Calculated properties

RPBE run on Ti_Si substitutional defect at the (103) symmetric [010]-tilt grain boundary in C11b WSi₂, solute coverage of one atom per 1.00 nm² (remark: not checked against measurements) finished: E_seg at the most stable segregation site, relative to a substitutional site in bulk WSi₂ (negative if bound) = -1.49 eV